Simulation summary

SevenNet-l3i5 (machine-learned potential) run on trigonal BaSbAs (space group P3m1) (remark: doubtful) finished: cell volume per atom = 33.5 A^3/atom
DFT-LDA run on trigonal Ge2Te3 (space group P-31m) finished: cell volume per atom = 27.5 A^3/atom